First-principles data

With PBEsol, we obtain for the Ca₃Zn₂Ga (101̄0) surface in P3̄m1, trigonal (film thickness 13.3 Å) a mean distance to the closest neighbouring atom of 3.035 angstrom, a film thickness (nucleus to nucleus) of 11.90 angstrom and a shortest interatomic distance of 2.912 angstrom.
With HSE06, we obtain for a neutral As monovacancy (V_As) in In₃AlP₃As in Pmm2, orthorhombic (32-site supercell) (remark: doubtful: the moment doesn't fit the electron count, so bands are partly filled on this k-mesh) a computed widest band gap in the vicinity of the Fermi level of 0.532 eV, a computed E_gap (HOMO-LUMO) of 0.000 eV, a total magnetic moment per cell of 0.756 μ_B and a maximum local spin moment of 0.069 μ_B.
Calculations on the LiBaAlF₆ (112̄0) surface in P312, trigonal (film thickness 7.7 Å) with HSE06 yield an ionisation energy of 9.15 eV.
Calculations on K₃WO₃F₃ in R3, rhombohedral with r2SCAN+D3(BJ) yield a computed widest band gap in the vicinity of the Fermi level of 5.071 eV and a computed E_gap (HOMO-LUMO) of 5.071 eV. When K3WO3F3 (monoclinic, Cm) is measured, the band gap is 4.3 eV (298 K).